DFT results

ordered Hf0.5Ti1.5GeC3 (P3m1, no. 156) by r2SCAN -> lowest Γ-point phonon frequency excluding acoustic modes (imaginary reported as negative) 44.51 1/cm, κl,avg (300 K) 47.62 W m-1 K-1, 300 K lattice thermal conductivity (LTC) transverse to the c axis 66.48 W m-1 K-1, average lattice thermal conductivity of the isotopically pure crystal at room temperature 57.66 W m-1 K-1
La2 Li1 Nb1 O6 (P2_1/c, no. 14) by PBEsol -> lowest Γ-point phonon frequency excluding acoustic modes (imaginary reported as negative) 68.91 1/cm, orientationally averaged electronic relative permittivity εr,∞ 5.028, directionally averaged long-wavelength refractive index 2.242